| Crystal | Case | Theory | Remark | Quadrupole coupling C_Q of ⁶⁷Zn [MHz] | Field-gradient asymmetry η |
|---|---|---|---|---|---|
| amorphous InGaZnO4 (cooled at 3 K/ps) | Zn atom (neighbours O at 1.91, 2.06 and 2.18 Å; H at 1.66 Å; nearest metal Zn at 2.74 Å; 1.61 Å from the defect) at an O vacancy holding one H (charge +1; as H on metal; the missing O was bonded to 2 Ga and 2 Zn; nearest metals Zn at 1.6 Å, Zn at 2.2 Å, Ga at 2.3 Å, Ga at 2.6 Å and Ga at 3.5 Å) | LAK on r²SCAN geometries | such values missed their lab check; a learned potential made the glass | -29.4 | 0.69 |